crystal; symmetry; case; theory; result
D022 VPd3; I4/mmm; +2% biaxial (001) strain at constant perpendicular cell length; MACE-MPA-0 (machine-learned potential); lowest optical phonon frequency at Γ (imaginary shown as negative) 89.10 cm-1
Pb2Sn2Se2STe; Cm; +2% biaxial strain in the (001) plane; HSE06; "lattice parameter a 14.72 Å; b-axis length 4.410 Å; cell parameter along the c axis 7.389 Å; density ρ 6.783 g/cm^3; shortest bond length from Pb to its first coordination sphere 2.897 Å; d_max from Pb to its first coordination shell 3.353 Å"
orthorhombic Pb2Sb2O4BrCl; Amm2; +1.6% axial strain in the [001] direction; BEEF-vdW; "strain energy 0.446 meV atom⁻¹; axial stress under uniaxial loading (tensile positive) 0.567 GPa"
Ru2CO; I41/amd; -; PBEsol; lowest optical phonon frequency at Γ (imaginary shown as negative) -232.1 cm-1
TiMoN2; P-6; -; PBEsol; "electronic DOS in a window of about ±0.4 eV centered on the Fermi energy 0.192 states/eV per atom; modulus of rigidity (Hill average) 167.6 GPa; Young's modulus (Voigt–Reuss–Hill average) 423.8 GPa; stiffness matrix element C11 504.8 GPa; stiffness matrix element C12 222.8 GPa; stiffness matrix element C13 146.8 GPa"
LaGdY2Bi2; C2/m; -; HSE06; "electronic DOS in a window of about ±0.4 eV centered on the Fermi energy 0.608 states/eV per atom; spin polarization around the Fermi energy 2.72 %; maximum local spin moment 7.727 μB; ΔE_mix vs. I4/mmm LaYBi and I4/mmm GdYBi 17.84 meV atom⁻¹"
trigonal lanthanum aluminum lutetium oxide LaAl2LuO6; P3m1; -; r2SCAN; static relative permittivity 13.7
rhombohedral RbLi2SbBr6; R-3; +1.6% biaxial (0001) strain at constant perpendicular cell length; HSE06; lowest optical phonon frequency at Γ (imaginary shown as negative) 35.11 cm-1